Computed values

According to HSE06, LiTiRhPb [F-43m] (lattice parameters set to LiZrRhPb values) has a theoretical bandgap energy of 1.26 eV.
According to vdW-DF, 4H-ZnS [P63mc] (-0.5% uniaxial strain along [0001]) has a theoretical bandgap energy of 2.17 eV. Experiment gives unstrained ZnS (4H, P63mc) a band gap of 3.85 eV.
According to PBEsol, Nb2VAlN2 [Imm2] has a theoretical bandgap energy of 0.00 eV.
At the N12-SX level, MgGeSe2 [P-3m1] shows a theoretical bandgap energy of 1.36 eV.
According to r2SCAN0, antiperovskite Ca3SnO ([111] axis strained by -4.5%, remaining dimensions unchanged) has a theoretical bandgap energy of 1.15 eV.
At the CAM-B3LYP level, Na3AlGa2O6 [C2/m] shows a theoretical bandgap energy of 8.74 eV.
At the HSE06 level, TiNbAs [P4/nmm] (lattice parameters set to ScNbAs values) shows a theoretical bandgap energy of 0.00 eV.
According to WC, CsNaSe [P-6m2] (on the lattice of CsNaS) has a theoretical bandgap energy of 1.86 eV.